Simulation summary

Ru(0001)/a-SiO2/Ru(0001) MIM structure with 1.1 added oxygen atoms per nm², Si atom (bonded to 3 O at 1.63 to 1.67 Å and 1 Si at 2.49 Å; 1.3 Å from the defect's centre; 4.4 Å into the amorphous SiO2 from the electrode's outer plane) at an O vacancy (3.8 Å into the amorphous SiO2 from the electrode's outer plane) in a stack / PBEsol ΔSCF on r2SCAN geometries (remark: atoms' shifts narrowly missed their lab check; one small model of the interface; the oxide's binding energies are probably too high) / Si 2p CEBE (zero at EF, scale calibrated to one measured line): 102.43 eV
Si2N2O/Si(001), mean line of the regular Si atoms inside the amorphous Si2N2O in a stack / HSE06 ΔSCF (remark: one small model of the interface; includes this model's interface dipole) / Si 2p core-level binding energy referenced to the VBM of silicon and calibrated against one experimental peak: 101.98 eV
non-crystalline SiO2 on top of a single MoS2 monolayer, mean line of the regular Si atoms inside the amorphous SiO2 in a stack / HSE06 ΔSCF on HSE06+D3(BJ) geometries (remark: one small model of the interface) / core-level Si 2p binding energy (from the valence band maximum of monolayer MoS2, calibrated to one measured line): 102.32 eV
HfO2/SiO2 on strained Si0.5Ge0.5(001) lattice-matched in plane to Si, mean line of the regular Si atoms inside the amorphous SiO2 on the channel's lower face in a stack / HSE06 ΔSCF (remark: one small model of the interface; the alloy is an ordered stand-in; includes this model's interface dipole) / Si 2p core-level binding energy with respect to the valence band maximum of Si0.5Ge0.5, calibrated against one experimental line: 103.57 eV
monoclinic HfO2(010) slab contacted on both sides by TiN(001), with a surplus of 3.7 O atoms nm⁻², added Si atom (bonded to 1 O at 1.67 Å and 3 N at 1.76 to 1.84 Å; 0.4 Å outside the electrode's outer plane) at Si on Ti's site (0.4 Å outside the electrode's outer plane) in a stack / r2SCAN ΔSCF (remark: atoms' shifts narrowly missed their lab check; one small model of the interface; the oxide's binding energies are probably too high) / Si 2p CEBE (zero at EF, scale calibrated to one measured line): 101.62 eV
SiO2 on Si(001) (model 3), mean line of the regular Si atoms inside the Si in a stack / HSE06 ΔSCF (remark: one small model of the interface) / Si 2p core-level binding energy referenced to the VBM of silicon and calibrated against one experimental peak: 99.15 eV